crystal; space group; functional; result
La2AuZn4Al3; P-4m2; DFT-r2SCAN; "per-atom electron population of the occupied La(5d) states 2.5; occupied La 5d band center relative to the Fermi level -2.02 eV; per-atom electron population of the occupied La(4f) states 0.1; occupied La 4f band center relative to the Fermi level -1.54 eV; per-atom electron population of the occupied Au(5d) states 9.6; occupied Au 5d band center relative to the Fermi level -4.75 eV"
monoclinic C5H4N4O; P21/c; r2SCAN+rVV10; "principal EFG component Vzz at the O site 25.6 ×10²¹ V/m²; O-site field-gradient asymmetry parameter 0.61; abs(CQ) for O 15.8 MHz; maximum oxygen nuclear quadrupole resonance (NQR) frequency 4.46 MHz"
rhombohedral Li2PbMnF6; R3; r2SCAN+U; "per-atom electron population of the occupied F(2p) states 5.7; DOS-weighted average of E − E_VBM over occupied F 2p states -3.53 eV"
monoclinic Tl(NH3)2F; C2/c; DFT-HSE06; "calculated minimum direct band gap 4.16 eV; bandgap calculated with spin–orbit coupling (SOC) 4.03 eV; calculated Eg^dir (with SOC) 4.04 eV"
cubic CsK2Bi; Fm-3m; r2SCAN+rVV10; average electron effective mass 0.14 m0
orthorhombic La2CuAg2; Amm2; DFT-r2SCAN; "unscreened Drude plasma energy 3.86 eV; lowest unscreened intraband plasma energy over electric-field directions 3.62 eV; energy of the lowest plasmon mode 10.88 eV; −ε1/ε2 at 633 nm 0.93; αs (opaque sample) 35 %; daylight transmission at 10 nm thickness 43 %"
Ba12FeSi3S20; Pm; r2SCAN+rVV10; "average volume of barium atoms by Bader partitioning 26.3 Å3; average volume of iron atoms by Bader partitioning 11.0 Å3; average volume of silicon atoms by Bader partitioning 5.2 Å3; average volume of sulfur atoms by Bader partitioning 31.2 Å3"
hexagonal Sc2HfGa6; P6/mmm; DFT-r2SCAN; "shortest Ga–Ga distance 2.46 Å; Hf–Ga nearest-neighbor distance 2.96 Å; Sc–Ga nearest-neighbor distance 2.96 Å"
orthorhombic CaAg3Sb2; Immm; DFT-r2SCAN; "ε2^inter(0.5 eV) 12; ε2^inter(0.75 eV) 12; ε2^inter(1 eV) 14; ε2^inter(1.25 eV) 13; ε2^inter(1.5 eV) 13; ε2^inter(2 eV) 26"
YZn2In2; I4/mmm; DFT-r2SCAN; "ε2^inter(0.5 eV) 29; ε2^inter(0.75 eV) 25; ε2^inter(1 eV) 37; ε2^inter(1.25 eV) 32; ε2^inter(1.5 eV) 29; ε2^inter(2 eV) 29"
tetragonal Rh2IrZn5; I4/mmm; DFT-r2SCAN; "Re εr at 633 nm wavelength -3.2; ε2 at 633 nm 21"
tetragonal Ca2HfIr4Ge3; P-4m2; DFT-r2SCAN; "unscreened Drude plasma energy 3.06 eV; lowest unscreened intraband plasma energy over electric-field directions 2.06 eV; energy of the lowest plasmon mode 17.33 eV; αs (opaque sample) 51 %; daylight transmission at 10 nm thickness 32 %; width of the hyperbolic region 0.00 eV"